{"compound": "willemite (Zn2SiO4)", "method": "DFT-HSE06", "magnetization M [μB/atom]": 0.00}
{"compound": "Ca3MoO6", "space_group": "R-3", "method": "DFT-r2SCAN", "magnetization M [μB/atom]": 0.00}
{"compound": "Ba2Ru3O10", "space_group": "C2/m", "method": "DFT-r2SCAN", "magnetization M [μB/atom]": 0.01}
{"compound": "C15 ZrV2", "space_group": "Fd-3m", "method": "DFT-r2SCAN", "remark": "the magnetic order is undecided", "magnetization M [μB/atom]": 0.00}
{"compound": "Gd5Y3O12", "space_group": "I2_12_12_1", "method": "DFT-r2SCAN", "remark": "the magnetic order is undecided", "magnetization M [μB/atom]": 0.35}
{"compound": "Sr4Se3", "space_group": "Pm-3m", "method": "DFT-r2SCAN", "magnetization M [μB/atom]": 0.00}
{"compound": "Lu3Fe7Co2", "space_group": "R-3m", "method": "DFT-r2SCAN", "magnetization M [μB/atom]": 1.53}
{"compound": "MgCdTeS", "space_group": "R3m", "method": "r²SCAN+rVV10", "magnetization M [μB/atom]": 0.00}
{"compound": "Hg-1212 (Ba2CaCu2HgO6)", "method": "DFT-r2SCAN", "magnetization M [μB/atom]": 0.00}
{"compound": "ErBiCl6", "space_group": "Amm2", "method": "r²SCAN+rVV10", "remark": "4f moments left out", "magnetization M [μB/atom]": 0.00}
{"compound": "zircon-type YCrO4", "method": "r²SCANh", "magnetization M [μB/atom]": 0.00}
{"compound": "BiTeSe3", "space_group": "P2_1/m", "method": "r²SCAN+rVV10", "magnetization M [μB/atom]": 0.00}
{"compound": "Sc4As3S", "space_group": "Cmmm", "method": "DFT-r2SCAN", "magnetization M [μB/atom]": 0.00}
{"compound": "Al2S3", "space_group": "R-3c", "method": "DFT-r2SCAN", "magnetization M [μB/atom]": 0.00}
{"compound": "Pb8Ti8O23", "space_group": "Pmm2", "method": "DFT-r2SCAN", "magnetization M [μB/atom]": 0.00}
{"compound": "SrPd2Al5", "space_group": "Immm", "method": "DFT-r2SCAN", "magnetization M [μB/atom]": 0.00}
{"compound": "ScFe3Si2", "space_group": "Pmmn", "method": "DFT-r2SCAN", "magnetization M [μB/atom]": 0.87}
{"compound": "MgNi5B2", "space_group": "Immm", "method": "DFT-r2SCAN", "magnetization M [μB/atom]": 0.00}
{"compound": "YRh3Si2", "space_group": "Imma", "method": "DFT-r2SCAN", "magnetization M [μB/atom]": 0.00}
{"compound": "GeAsTe", "space_group": "C2/m", "method": "rev-vdW-DF2", "magnetization M [μB/atom]": 0.00}
{"compound": "Mg4HgS5", "space_group": "R3m", "method": "r²SCAN+rVV10", "magnetization M [μB/atom]": 0.00}
{"compound": "FeCo8", "space_group": "I4/mmm", "method": "DFT-r2SCAN", "magnetization M [μB/atom]": 1.94}
{"compound": "α-Sr3(PO4)2", "space_group": "R-3m", "method": "DFT-HSE06", "magnetization M [μB/atom]": 0.00}
{"compound": "CeOs2Si2", "space_group": "I4/mmm", "method": "DFT-PBEsol", "magnetization M [μB/atom]": 0.00}
{"compound": "Ni14GaSn", "space_group": "P4/mmm", "method": "DFT-r2SCAN", "remark": "the magnetic order is undecided", "magnetization M [μB/atom]": 0.51}
{"compound": "chalcopyrite ZnSiAs2", "method": "HSE06+D3", "magnetization M [μB/atom]": 0.00}
{"compound": "Gd2AuBi4", "space_group": "P-4m2", "method": "r²SCAN+rVV10", "magnetization M [μB/atom]": 0.00}
{"compound": "Ag3Se4Cl", "space_group": "C2", "method": "HSEsol", "magnetization M [μB/atom]": 0.00}
{"compound": "klockmannite CuSe", "method": "DFT-r2SCAN", "magnetization M [μB/atom]": 0.00}
{"compound": "BaIr2Ga2", "space_group": "Fddd", "method": "DFT-r2SCAN", "magnetization M [μB/atom]": 0.00}
{"compound": "BiSb4Te7", "space_group": "P-3m1", "method": "optB86b-vdW", "magnetization M [μB/atom]": 0.00}
{"compound": "V4Ru5Zn", "space_group": "P4/mmm", "method": "DFT-r2SCAN", "remark": "the magnetic order is undecided", "magnetization M [μB/atom]": 0.15}